Computed values

At the DFT-r2SCAN level, CuCdGaS3 [Cm] shows an average second-order on-site IFC of Cu atoms of 61 N/m, an average second-order on-site IFC of Cd atoms of 98 N/m, an average second-order on-site IFC of Ga atoms of 169 N/m and an average second-order on-site IFC of S atoms of 149 N/m.